Simulation summary

| Formula | Space group | System | Functional | Remark | Result |
|---|---|---|---|---|---|
| Zn₄InGaO₇ | P6₃/mmc | under biaxial strain of +2.4% in the (0001) plane | MACE-MPA-0 (machine-learned potential) | - | volume 12.7 Å³ per atom |
| Hg₂P₃Cl | C2/c | uniaxial strain ∥ [100]: +1.6%, transverse dimensions constant | HSE06@PBE | - | calculated smallest direct gap 2.143 eV |
| Hg₂Zn₄Se₃Te₃ | P3m1 | +6.75% [112̄0]/[0001] shear strain | SevenNet-l3i5 (machine-learned potential) | without LO-TO splitting | highest zone-center phonon frequency 191 cm⁻¹ |
| Sc5Ga2N7 | R-3m | - | WC | - | hole mass (harmonic mean over directions) 0.671 m_e |
| ReRu₄Ir₃ | P3m1 | under biaxial strain of -1% in the (112̄0) plane | DFT (PBEsol) | - | strain normal to the (11-20) plane 0.696 % |
| La₂CdSiO₆ | P4/mmm | - | PET-OMat-S (machine-learned potential) | - | volume 12.9 Å³ per atom |
| Ta₃VO₁₀ | Pm | under biaxial strain of +3.6% in the (001) plane | vdW-DF-cx | doubtful | mean electron effective mass 3.34 electron masses |
| Ga2PCl | R-3m | - | DFT (PBE) | - | density 4.128 g/cm³; mean distance to the nearest neighbour 2.659 Å; lattice constant a 3.846 Å; lattice constant c 19.40 Å; mean distance from the Ga site to its 3 nearest neighbours 2.556 Å |
| HfTi2C3 | I4/mmm | - | r2SCAN meta-GGA | - | formation energy -1.04 eV per atom |
| Ca₂AlTaO₆ | P4/mmm | - | MACE-MPA-0 (machine-learned potential) | - | shear modulus (Hill average) 97.10 GPa; Young's modulus (Hill average) 247.0 GPa; elastic constant C11 369.2 GPa; elastic constant C12 98.43 GPa; elastic constant C13 102.9 GPa; elastic constant C33 286.1 GPa |
| LuInAl₂O₆ | Cm | - | DFT (PBEsol) | - | formation energy -2.89 eV per atom |
| Fe3CoNi2 | P4/mmm | +2% biaxial strain in the (001) plane, other dimensions held | DFT (PBE) | - | mean distance to the nearest neighbour 2.543 Å; shortest distance from Ni to its first shell of neighbours 2.547 Å; longest distance from Ni to its first shell of neighbours 2.568 Å |